Computed values

RPBE ΔSCF on r2SCAN+rVV10 geometries gives a surface Rh atom (bonded to 9 Rh, and to Al of the adsorbate; level with the adsorbate-free surface's top heavy atom) beside intact adsorbed AlMeCl2 on bare Rh(111) surface (coverage 1.01 per nm²) (remark: its lab check passed, but had no case like this) a BE(Rh 3d5/2) relative to the Fermi edge with single-line experimental calibration of 306.80 eV and a binding energy offset of the rhodium 3d5/2 photoemission peak from the substrate's own peak of -0.42 eV.